An atomically thin sheet of Bi₂Sb₄Te₆Se₃ was studied in DFT (PBE) (remark: doubtful: it includes the strain energy of another functional's geometry), where its mixing enthalpy ΔH_mix with respect to Bi₂Sb₄Te₉ and Bi₂Sb₄Se₉ in the same 2D structure equals 10.00 meV/atom.
Within rSCAN, an atomically thin sheet of Bi₂Sb₄Te₅Se₄ (remark: doubtful: it includes the strain energy of another functional's geometry) is found to have a mixing enthalpy ΔH_mix with respect to Bi₂Sb₄Te₉ and Bi₂Sb₄Se₉ in the same 2D structure of 12.21 meV/atom.